Q: What does rev-vdW-DF2 give for Cs2Pb2ClBr5 (Fmm2, #42) (-1.6% (010) biaxial strain)?
A: The hole conductivity effective mass (directional harmonic mean) is 0.237 m_0.

Task: estimate the r2SCAN result for Pb2NiWO6 (Fm-3m, #225) (+2% [001] uniaxial strain, lateral dimensions fixed) (remark: doubtful).
Answer: hole conductivity effective mass (directional harmonic mean) 0.711 m_0

Task: estimate the PBEsol result for Cu2InGaO4 (P-3m1, #164) (-1% strain applied along the [0001] axis) (remark: doubtful).
Answer: hole conductivity effective mass (directional harmonic mean) 2.734 m_0

Task: estimate the GLLB-SC result for InGaAl4P6 (C222, #21) (+1.5% [010] uniaxial strain, lateral dimensions fixed).
Answer: hole conductivity effective mass (directional harmonic mean) 0.337 m_0